DFT results

Ga DB (N_3 back-bonds) with added F near the HfO2/GaN(0001) interface, 0.7 Å into the GaN from interface 1, the Ga face, (0001), of GaN against HfO2; r²SCAN (remark: one site in one model; the site was built around H, so may be tight; a lower structure may be missing; the passivant also bonds to other atoms; not checked against measurements); E_pass (vs. F2 molecules, EF at GaN midgap, exothermic if negative) -4.09 eV; energy of passivation by HF with release of 1/2 H2 (exothermic if negative), Fermi level at mid-gap of GaN -1.27 eV